Si(nPr)(OMe)3 adsorbed on α-cristobalite SiO2(101) with 2.4 OSiMe3 and 2.4 OH per nm², coverage 0.61 per nm², intact by HSE06-D3//r²SCAN+rVV10 (remark: not checked against measurements; distant slab atoms move, so it may depend on the cell's size; one of several forms of this termination) -> adsorption energy (negative if bound) -0.76 eV